First-principles data

## HfNbSiGe (space group No. 47)
PET-MAD-S 1.6 (machine-learned potential) results
remark: without LO-TO splitting
maximum zone-center phonon frequency (no LO-TO splitting): 342 1/cm